Crystal; Symmetry; System; Theory; Remark; Result
FeCo3Pt2; P2/m; -; GGA-PBEsol; -; volume 12 Å³/atom
V2Al; I4/mmm; -; HSE; -; bulk modulus 166 GPa
AgNaTe; No. 216; -; AK13; -; hole mass (harmonic mean over directions) 0.438 m_e
PbSSeSn2Te; No. 107; -; Hartree-Fock; doubtful: it includes the strain energy of another functional's geometry; energy of mixing from Pb3SSeTe and Sn3SSeTe in the I4mm structure 8.920 meV/atom
Co2Sb2TiV; No. 115; -; GGA-PBEsol; -; "density of states within about 0.2 eV of the Fermi level 0.768 states/eV per atom; spin polarisation near the Fermi level 86.49 %; largest spin moment on one atom 1.062 μB"
Ba2NiCu; Amm2; -; HSE; -; calculated band gap 0.0 eV
Al4As2NSb; No. 121; P = 0.5 GPa; N12-SX; -; calculated band gap 1.3 eV
V2In; I4/mmm; -; LDA; -; "density of states within about 0.2 eV of the Fermi level 0.700 states/eV per atom; mean Fermi velocity 3.465 10⁵ m/s"